Simulation summary

a-Al2O3 (7.2 OH/nm²), reaction O-[C2H6ClSi]* + MoO2Cl2 → O-MoO2Cl* + [C2H6ClSi]Cl at a full inhibitor layer of dichlorodimethylsilane (bound by SiMe2Cl2 + H* → SiC2H6Cl* + HCl; 3.6 per nm²), 1.11 nm² periodic slab, gas held at 10 Pa by transition-state theory on r²SCAN+rVV10 (remark: not checked against measurements; one patch of a glass that a learned potential made; the slab has a lower form; with estimated vibrations) → Arrhenius activation energy of the reaction from the adsorbed state at 400 °C 2.03 eV, base-10 logarithm of the Arrhenius A factor for reaction from the adsorbed precursor state in s⁻¹ at 400 °C 12.4, base-10 logarithm of the unimolecular rate constant from the adsorbed state in s⁻¹ at 400 °C -2.8, decadic logarithm of the reverse reaction rate constant, k in s⁻¹, at 400 °C 8.5, log10 γ (γ = reaction probability per collision) at 400 °C -17.0
pristine W(110), reaction HfCp(NMe2)3 → C11H22HfN3* + H* (by C-H scission; HfCp(NMe2)3 = (cyclopentadienyl)tris(dimethylamido)hafnium) at a full inhibitor layer of bis(dimethylamino)dimethylsilane (bound by SiMe2(NMe2)2 → SiC4H12N* + C2H6N*; 1.3 per nm²), 1.48 nm² periodic slab, gas held at 10 Pa by transition-state theory on rev-vdW-DF2//r²SCAN+rVV10 (remark: not checked against measurements; the inhibitors move aside, over an unknown barrier; with estimated vibrations) → Arrhenius activation energy of the reaction from the adsorbed state at 250 °C 1.34 eV, base-10 logarithm of the unimolecular rate constant from the adsorbed state in s⁻¹ at 250 °C -4.7, decadic logarithm of the reverse reaction rate constant, k in s⁻¹, at 250 °C 4.5, log10 γ (γ = reaction probability per collision) at 250 °C -19.0
pristine Mo(110), reaction MoCp2H2 → C10H11Mo* + H* (by C-H scission; MoCp2H2 = bis(cyclopentadienyl)dihydridomolybdenum) at a full inhibitor layer of (dimethylamino)trimethylsilane (bound by SiMe3(NMe2) → SiC5H14N* + ½ H2; 2.0 per nm²), 1.54 nm² periodic slab, gas held at 10 Pa by transition-state theory on r²SCAN+rVV10 (remark: not checked against measurements; from a constrained structure, not a true saddle; the inhibitors move aside, over an unknown barrier; the top may be a constrained point on the way into the layer; with estimated vibrations) → Arrhenius activation energy of the reaction from the adsorbed state at 250 °C 0.59 eV, base-10 logarithm of the Arrhenius A factor for reaction from the adsorbed precursor state in s⁻¹ at 250 °C 12.1, base-10 logarithm of the unimolecular rate constant from the adsorbed state in s⁻¹ at 250 °C 6.3, decadic logarithm of the reverse reaction rate constant, k in s⁻¹, at 250 °C -11.1, log10 γ (γ = reaction probability per collision) at 250 °C -5.6
pristine Cu(111), reaction C5HF6O2* + H2O → Hhfac + OH* at a full inhibitor layer of hexafluoroacetylacetone (enol) (bound by Hhfac → C5HO2F6* + ½ H2; 2.7 per nm²), 1.48 nm² periodic slab, gas held at 10 Pa by transition-state theory on r²SCAN+rVV10 (remark: this method missed its lab check on layers' densities and losses; includes a rearrangement of the surface) → Arrhenius activation energy of the reaction from the adsorbed state at 250 °C 0.59 eV, base-10 logarithm of the Arrhenius A factor for reaction from the adsorbed precursor state in s⁻¹ at 250 °C 11.9, base-10 logarithm of the unimolecular rate constant from the adsorbed state in s⁻¹ at 250 °C 6.2
a-SiO2 (4.1 OH/nm²), reaction [C4H9O3P]H* + HfCp2Me2 → [C4H9O3P]Hf(C5H5)2Me* + CH4 (HfCp2Me2 = bis(cyclopentadienyl)dimethylhafnium) at a full inhibitor layer of butylphosphonic acid (bound by BuPO3H2 + OH* → PC4H10O3* + H2O; 3.4 per nm²), 1.45 nm² periodic slab, gas held at 10 Pa by transition-state theory on ωB97M-V//r²SCAN+rVV10 (remark: not checked against measurements; one patch of a glass that a learned potential made; the slab has a lower form; with estimated vibrations) → Arrhenius activation energy of the reaction from the adsorbed state at 250 °C 0.62 eV, base-10 logarithm of the unimolecular rate constant from the adsorbed state in s⁻¹ at 250 °C 6.3, decadic logarithm of the reverse reaction rate constant, k in s⁻¹, at 250 °C -7.0, log10 γ (γ = reaction probability per collision) at 250 °C -4.1
OH-covered Cu2O(100) (5.6 bridging OH per nm²), a model for native Cu oxide, reaction [C4H9O3P]H* + Hf(NMe2)4 → [C4H9O3P]Hf(NMe2)3* + HNMe2 (Hf(NMe2)4 = tetrakis(dimethylamido)hafnium) at a full inhibitor layer of butylphosphonic acid (bound by BuPO3H2 + OH* → PC4H10O3* + H2O; 5.6 per nm²), 1.43 nm² periodic slab, gas held at 10 Pa by transition-state theory on r²SCAN+rVV10 (remark: not checked against measurements; from a constrained structure, not a true saddle; with estimated vibrations) → Arrhenius activation energy of the reaction from the adsorbed state at 250 °C 5.23 eV, base-10 logarithm of the Arrhenius A factor for reaction from the adsorbed precursor state in s⁻¹ at 250 °C 9.9, base-10 logarithm of the unimolecular rate constant from the adsorbed state in s⁻¹ at 250 °C -40.5, log10 γ (γ = reaction probability per collision) at 250 °C -55.3
pristine Ru(0001), reaction C4H11OSi* + H2O → SiMe3(OMe) + OH* at a full inhibitor layer of methoxytrimethylsilane (bound by SiMe3(OMe) → SiC4H11O* + ½ H2; 2.5 per nm²), 1.57 nm² periodic slab, gas held at 10 Pa by transition-state theory on rev-vdW-DF2//r²SCAN+rVV10 (remark: r2SCAN+rVV10 missed its lab check on layers' densities and losses; includes a rearrangement of the surface; some of the layer's molecules broke further as it was packed) → Arrhenius activation energy of the reaction from the adsorbed state at 250 °C 0.75 eV, base-10 logarithm of the unimolecular rate constant from the adsorbed state in s⁻¹ at 250 °C 7.4
amorphous Si2N2O with 1.7 NH2, 3.4 OH and 3.4 NH per nm², reaction N-H* + MoCl5 → N-MoCl4* + HCl at a full inhibitor layer of (dimethylamino)trimethylsilane (bound by SiMe3(NMe2) + H* → SiC3H9* + C2H7N; 2.5 per nm²), 1.18 nm² cell, gas at 10 Pa by transition-state theory on r²SCAN+rVV10 (remark: not checked against measurements; its edge-sharing tetrahedra may be unusually reactive; one patch of a glass that a learned potential made; the slab has a lower form; with estimated vibrations) → Arrhenius activation energy of the reaction from the adsorbed state at 400 °C 0.49 eV, base-10 logarithm of the Arrhenius A factor for reaction from the adsorbed precursor state in s⁻¹ at 400 °C 9.6, base-10 logarithm of the unimolecular rate constant from the adsorbed state in s⁻¹ at 400 °C 6.0, log10 γ (γ = reaction probability per collision) at 400 °C -7.3
a-HfO2 (6.7 OH/nm²), reaction Hf(NMe2)4 → HfC8H24N4(H)* (in which the surface's O-H bond parts, with what it took from the surface in brackets; Hf(NMe2)4 = tetrakis(dimethylamido)hafnium) at a full inhibitor layer of trimethoxy(phenyl)silane (bound by SiPh(OMe)3 + H* → SiC8H11O2* + CH4O; 2.5 per nm²), 1.19 nm² periodic slab, gas held at 10 Pa by transition-state theory on ωB97M-V//r²SCAN+rVV10 (remark: not checked against measurements; a surface atom is drawn up, over an unknown barrier; an unconfirmed saddle; one patch of a glass that a learned potential made; with estimated vibrations) → Arrhenius activation energy of the reaction from the adsorbed state at 250 °C 1.74 eV, base-10 logarithm of the unimolecular rate constant from the adsorbed state in s⁻¹ at 250 °C -6.9, base-10 logarithm of the per-site forward rate in s⁻¹ at 250 °C, assuming no reverse reaction -15.1
pristine TiN(100), reaction MoCl5 → MoCl4* + Cl* at a full inhibitor layer of acetylacetone (enol) (bound by Hacac → C5H7O2* + ½ H2; 3.4 per nm²), less one molecule per cell,, 1.78 nm² periodic slab, gas held at 10 Pa by transition-state theory on r²SCAN+rVV10 (remark: not checked against measurements; an unconfirmed saddle; with estimated vibrations) → Arrhenius activation energy of the reaction from the adsorbed state at 400 °C 0.45 eV, base-10 logarithm of the Arrhenius A factor for reaction from the adsorbed precursor state in s⁻¹ at 400 °C 13.2, base-10 logarithm of the unimolecular rate constant from the adsorbed state in s⁻¹ at 400 °C 9.8, decadic logarithm of the reverse reaction rate constant, k in s⁻¹, at 400 °C -1.6, log10 γ (γ = reaction probability per collision) at 400 °C 0.0
NH2/NH-terminated amorphous Si3N4 (4.3 NH2/nm², 4.3 NH/nm²), reaction [C4H7O2]* + Mo(CO)6 → [C4H7O2]Mo(CO)5* + CO at a full inhibitor layer of butanoic acid (bound by nPrCOOH + NH2* → C4H7O2* + NH3; 4.3 per nm²), less one molecule per cell,, 1.16 nm² periodic slab, gas held at 10 Pa by transition-state theory on HSE06-D3(BJ)//r²SCAN+rVV10 (remark: not checked against measurements; its edge-sharing tetrahedra may be unusually reactive; one patch of a glass that a learned potential made; the slab has a lower form; with estimated vibrations) → Arrhenius activation energy of the reaction from the adsorbed state at 250 °C 1.43 eV, base-10 logarithm of the unimolecular rate constant from the adsorbed state in s⁻¹ at 250 °C -1.5, decadic logarithm of the reverse reaction rate constant, k in s⁻¹, at 250 °C 9.1, log10 γ (γ = reaction probability per collision) at 250 °C -12.6
Si0.5Ge0.5(100)(2×1) at 1 ML H coverage (one H on each dimer atom), reaction SiH3Me → SiH2Me* + H* (opening one of the surface's Si-Ge bonds; SiH3Me = methylsilane), 1.22 nm² periodic slab, gas held at 10 Pa by transition-state theory on HSE06-D3(BJ)//r²SCAN+rVV10 (remark: r2SCAN+rVV10 missed its lab check on sticking probabilities; one random arrangement of the alloy; with estimated vibrations) → Arrhenius activation energy of the reaction from the adsorbed state at 250 °C 2.00 eV, base-10 logarithm of the unimolecular rate constant from the adsorbed state in s⁻¹ at 250 °C -6.4, decadic logarithm of the reverse reaction rate constant, k in s⁻¹, at 250 °C -6.9, log10 γ (γ = reaction probability per collision) at 250 °C -18.7
a-Ta2O5 (4.7 OH/nm²), reaction OH* + aniline → NHPh* + H2O, 1.27 nm² periodic slab, gas held at 10 Pa by transition-state theory on HSE06-D3(BJ)//r²SCAN+rVV10 (remark: r2SCAN+rVV10 missed its lab check on sticking probabilities; one patch of a glass that a learned potential made; the slab has a lower form) → Arrhenius activation energy of the reaction from the adsorbed state at 250 °C 1.33 eV, base-10 logarithm of the unimolecular rate constant from the adsorbed state in s⁻¹ at 250 °C -0.2, decadic logarithm of the reverse reaction rate constant, k in s⁻¹, at 250 °C 10.3, log10 γ (γ = reaction probability per collision) at 250 °C -3.9